Computed values

r2SCAN+U gives a neutral Co monovacancy (V_Co) in triclinic Sr2CoWO6 (strontium cobalt tungstate) (space group P-1, no. 2) (cobalt chemical potential at its upper limit) a defect formation enthalpy ΔHf of 3.75 eV.
r2SCAN meta-GGA predicts that a neutral N monovacancy (V_N) in rock salt chromium(III) nitride (space group Fm-3m, no. 225) (nitrogen chemical potential at its upper limit) has a defect formation enthalpy ΔHf of 2.20 eV.
r2SCAN meta-GGA predicts that a neutral Al monovacancy (V_Al) in monoclinic TiAl4O8 (space group C2/m, no. 12) (Wyckoff 4i, x = 0.46, y = 0, z = 0.29, aluminum-rich growth) has a defect formation enthalpy ΔHf of 12.70 eV.
r2SCAN+rVV10 gives a neutral Se monovacancy (V_Se) in antimonselite (diantimony triselenide) (Se-rich chemical potential, lattice site 4c, frac. coords. [0.05, 0.25, 0.63]) a defect formation enthalpy ΔHf of 1.67 eV.
r2SCAN meta-GGA gives a neutral Zn monovacancy (V_Zn) in trigonal PdZnMgF6 (space group P-31c, no. 163) (zinc chemical potential at its upper limit) a defect formation enthalpy ΔHf of 6.23 eV.
r2SCAN+U predicts that a neutral Ni monovacancy (V_Ni) in rutile nickelous fluoride (space group P4_2/mnm, no. 136) (nickel chemical potential at its upper limit) has a defect formation enthalpy ΔHf of 7.20 eV.
r2SCAN meta-GGA predicts that a neutral Co monovacancy (V_Co) in rhombohedral Co12YB6 (space group R-3m, no. 166) (Co-rich environment, lattice site 18h, frac. coords 0.09 0.91 0.37) has a defect formation enthalpy ΔHf of 1.46 eV.
r2SCAN meta-GGA gives a neutral Mn monovacancy (V_Mn) in tetragonal MnBaAsF (space group P4/nmm, no. 129) (manganese chemical potential at its upper limit) a defect formation enthalpy ΔHf of 2.57 eV.
r2SCAN meta-GGA gives a neutral S monovacancy (V_S) in rhombohedral SrMgS2O8 (space group R-3, no. 148) (sulfur chemical potential at its upper limit) a defect formation enthalpy ΔHf of 9.65 eV.
r2SCAN meta-GGA predicts that a neutral Ta monovacancy (V_Ta) in orthorhombic Ta2Mg3O8 (space group Cmce, no. 64) (tantalum chemical potential at its upper limit) has a defect formation enthalpy ΔHf of 14.53 eV.
r2SCAN meta-GGA gives a neutral Mn monovacancy (V_Mn) in cubic CoMn7 (space group Im-3m, no. 229) (Wyckoff position 6b (0, 0.5, 0.5), in the Mn-rich limit) a defect formation enthalpy ΔHf of 1.25 eV.
r2SCAN meta-GGA gives a neutral Ta vacancy in TaW3 (space group Fm-3m) (Ta-rich) (remark: ends as W on Ta's site beside a vacancy of W) a defect formation enthalpy ΔHf of 4.23 eV.
r2SCAN+rVV10 predicts that a neutral Te vacancy in Zn2TeSe (space group P-4m2) (Te-rich) has a defect formation enthalpy ΔHf of 3.24 eV.
r2SCAN meta-GGA predicts that a neutral O vacancy in Sr4Ru3O10 (space group Cmce) (site 8f at 0 0.2 0.3, O-rich) has a defect formation enthalpy ΔHf of 3.85 eV.
r2SCAN meta-GGA gives a neutral Y monovacancy (V_Y) in hexagonal AgYSi (space group P-62m, no. 189) (yttrium chemical potential at its upper limit) a defect formation enthalpy ΔHf of 4.09 eV.
r2SCAN meta-GGA predicts that a neutral F monovacancy (V_F) in tetragonal AgBaSF (space group P4/nmm, no. 129) (fluorine chemical potential at its upper limit) has a defect formation enthalpy ΔHf of 6.33 eV.
r2SCAN meta-GGA gives a neutral N vacancy in Ga4As3N (space group P-43m) (N-rich) a defect formation enthalpy ΔHf of 1.85 eV.
r2SCAN meta-GGA gives a neutral Hf monovacancy (V_Hf) in rhombohedral CuCo8Hf3 (space group R3m, no. 160) (under Hf-rich growth conditions, 3a site at x = 0, y = 0, z = 0.51) a defect formation enthalpy ΔHf of 2.67 eV.
r2SCAN meta-GGA predicts that a neutral Ni monovacancy (V_Ni) in L12 Ni3Ge (nickel chemical potential at its upper limit) has a defect formation enthalpy ΔHf of 1.16 eV.
r2SCAN+rVV10 predicts that a neutral Zn monovacancy (V_Zn) in monoclinic Zn2HgSe3 (space group Cc, no. 9) (under Zn-rich growth conditions, 4a site at x = 0.0, y = 0.42, z = 0.0) has a defect formation enthalpy ΔHf of 3.23 eV.
r2SCAN meta-GGA predicts that a neutral N monovacancy (V_N) in cubic Zn2Zr4N (space group Fd-3m, no. 227) (nitrogen chemical potential at its upper limit) has a defect formation enthalpy ΔHf of 4.62 eV.
r2SCAN+rVV10 gives a neutral O monovacancy (V_O) in ε-molybdic anhydride (2e site (0.6, 0.25, 0.18), under O-rich conditions) a defect formation enthalpy ΔHf of 3.14 eV.
r2SCAN+U predicts that a neutral F monovacancy (V_F) in monoclinic FeCaF5 (space group P2_1/c, no. 14) (4e site (0.39, 0.6, 0.81), under F-rich conditions) has a defect formation enthalpy ΔHf of 3.85 eV.
r2SCAN meta-GGA predicts that a neutral Bi vacancy in Bi2(CO3)3 (space group I213) (Bi-rich) has a defect formation enthalpy ΔHf of 7.11 eV.
r2SCAN meta-GGA predicts that a neutral Ga monovacancy (V_Ga) in monoclinic GaLa2N3 (space group C2/c, no. 15) (gallium chemical potential at its upper limit) has a defect formation enthalpy ΔHf of 4.61 eV.
r2SCAN+rVV10 gives a neutral S monovacancy (V_S) in monoclinic Bi3SbS6 (space group P2_1/m, no. 11) (2e site (0.23, 0.25, 0.26), under S-rich conditions) a defect formation enthalpy ΔHf of 1.59 eV.
r2SCAN+rVV10 predicts that a neutral Cd monovacancy (V_Cd) in cubic Cd4Te3Se (space group P-43m, no. 215) (cadmium chemical potential at its upper limit) has a defect formation enthalpy ΔHf of 2.90 eV.
r2SCAN meta-GGA predicts that a neutral B monovacancy (V_B) in orthorhombic Cr2PrB6 (space group Immm, no. 71) (B-rich environment, lattice site 4h, frac. coords 0 0.14 0.5) has a defect formation enthalpy ΔHf of 1.95 eV.
r2SCAN meta-GGA gives a neutral Ce monovacancy (V_Ce) in triclinic Hf3CeO8 (space group P1, no. 1) (cerium chemical potential at its upper limit) a defect formation enthalpy ΔHf of 15.05 eV.
r2SCAN meta-GGA gives a neutral Ni vacancy in NiPt8 (space group I4/mmm) (Ni-rich) a defect formation enthalpy ΔHf of 1.04 eV.
r2SCAN+rVV10 gives a neutral Ir vacancy in Th8Co3IrSe4 (space group R-3m) (Ir-rich) a defect formation enthalpy ΔHf of 3.03 eV.
r2SCAN+rVV10 predicts that a neutral Te monovacancy (V_Te) in orthorhombic Sn3PbTe4 (space group Cmmm, no. 65) (Wyckoff 4i, x = 0, y = 0.25, z = 0, tellurium-rich growth) has a defect formation enthalpy ΔHf of 2.10 eV.